Computed values

crystal & symmetry & theory & result \\
\hline
TiLaKS$_{4}$ & P2$_{1}$/m & r²SCAN+rVV10 & formation energy -1.91 eV per atom \\
Na$_{2}$CoP$_{2}$O$_{7}$ & P4$_{2}$/mnm & r²SCAN+U & mean Bader basin volume (Na) 9.3 Å³; mean Bader basin volume (Co) 11.0 Å³; mean Bader basin volume (P) 2.9 Å³; mean Bader basin volume (O) 16.8 Å³ \\
K2CaMgP2 & Ibam & r²SCAN+rVV10 & field gradient Vzz (K) -1.69 ×10²¹ V/m²; field gradient's asymmetry (K) 0.46; quadrupole coupling size (K) 2.47 MHz; highest NQR line (K) 1.28 MHz; field gradient Vzz (Ca) 2.85 ×10²¹ V/m²; field gradient's asymmetry (Ca) 0.43 \\
Sn$_{2}$P$_{2}$S$_{6}$ & Pc & r²SCAN & electron mass within layers 0.56 m_e; electron density of states mass 1.6 m_e; effective density of conduction states at 300 K 5.2e+19 per cm³; distance to the next conduction band 0.22 eV; hole mass 1.3 m_e; hole mass within layers 1.1 m_e \\